{"formula": "Br3ITh", "sg": "C2/m, no. 12", "xc": "HSE06", "computed lowest direct bandgap [eV]": 4.10, "computed Eg^SOC [eV]": 3.72, "computed lowest direct energy gap with spin–orbit effects [eV]": 3.94}
{"formula": "SrCr2O7 (strontium dichromate)", "sg": "P42/nmc, no. 137", "xc": "r²SCAN", "average QTAIM charge of Sr [e]": 1.73, "average QTAIM charge of Cr [e]": 2.20, "average QTAIM charge of O [e]": -0.88}
{"formula": "KNaCmNbO5", "sg": "P4/nmm, no. 129", "xc": "r²SCAN", "number of 4d electrons per niobium atom in filled states": 2.6, "occupied Nb 4d band center relative to the valence band maximum [eV]": -4.51, "number of 2p electrons per oxygen atom in filled states": 4.9, "occupied O 2p band center relative to the valence band maximum [eV]": -3.14}
{"formula": "Y2NiGa3", "sg": "P3m1", "xc": "r²SCAN", "DOS at the Fermi level [per eV per atom]": 0.37}
{"formula": "CrF6H8N2", "sg": "P-3m1, no. 164", "xc": "r2SCAN+U+rVV10", "electron density-of-states effective mass [m0]": 8.4, "effective density of states for electrons at T = 300 K [cm^-3]": 6.1e+20, "gap to the next-higher conduction band in the same spin channel [eV]": 2.86, "exchange splitting between the conduction band minima of the two spin channels [eV]": 1.50, "effective mass of holes [m0]": 14, "hole DOS mass mdh [m0]": 11}
{"formula": "CaYMg", "sg": "P4/nmm", "xc": "r²SCAN", "PDOS(EF) of calcium 3d orbitals per eV per atom of Ca": 0.73, "PDOS(EF) of yttrium 4d orbitals per eV per atom of Y": 1.18}
{"formula": "NiPtTa2", "sg": "P4mm, no. 99", "xc": "r²SCAN", "ε1 at 633 nm": 6.5, "imaginary part of the dielectric constant at a wavelength of 633 nm": 28}
{"formula": "F12Hg3K4Na", "sg": "Im-3m, no. 229", "xc": "r²SCAN", "site-projected magnetic moment of Hg [μB]": 0.12}
{"formula": "Nb2VAu", "sg": "P4/mmm", "xc": "r²SCAN", "elastic constant C11 [GPa]": 260, "elastic constant C12 [GPa]": 146, "elastic constant C13 [GPa]": 161, "elastic constant C33 [GPa]": 216, "elastic constant C44 [GPa]": 26.7, "elastic constant C66 [GPa]": 46.0}
{"formula": "Fe4MgY", "sg": "F-43m, no. 216", "xc": "r²SCAN", "ε1 at 633 nm": -4.3, "imaginary part of the dielectric constant at a wavelength of 633 nm": 17}
{"formula": "C14H13N3O3", "sg": "Cc, no. 9", "xc": "r2SCAN+rVV10 shifted to the HSE06 gap", "589 nm refractive index for polarization 17° off the c-axis": 1.63, "refractive index at 589 nm for light polarized along b": 2.10, "index of refraction at 43° to the a-axis for a wavelength of 589 nm": 2.50}
{"formula": "F6PbZn2", "sg": "P-31m, no. 162", "xc": "r²SCAN", "number of 2p electrons per fluorine atom in filled states": 5.7, "occupied F 2p band center relative to the valence band maximum [eV]": -3.18}